| Compound | Space group | Case | Method | Result |
|---|---|---|---|---|
| rutile SnO2 | P4_2/mnm, #136 | Zn(Sn)–Sb(Sn) complex, Q = 0, S = 1/2, point group ~Cs | HSE06 hybrid DFT | combined contribution of all oxygen atoms to the net spin magnetisation 1.02 electrons; combined contribution of all antimony atoms to the net spin magnetisation 0.00 electrons; combined contribution of all tin atoms to the net spin magnetisation -0.01 electrons; combined contribution of all zinc atoms to the net spin magnetisation 0.00 electrons |
| monoclinic ZrO2 | P21/c | Ru on Zr's site, charge -1, spin 1/2, about C1 symmetry | DD-PBE0 on HSE06 geometries | combined contribution of all oxygen atoms to the net spin magnetisation 0.13 electrons; combined contribution of all ruthenium atoms to the net spin magnetisation 0.86 electrons; combined contribution of all zirconium atoms to the net spin magnetisation 0.01 electrons |